Simulation summary

According to PBEsol, a (110)-oriented Nb2W3 surface [No. 12] (8.5 Å film) has a mean distance to the closest neighbouring atom of 2.636 Å, a film thickness measured between the outermost atomic centers of 7.232 Å and a shortest nearest-neighbor distance of 2.542 Å.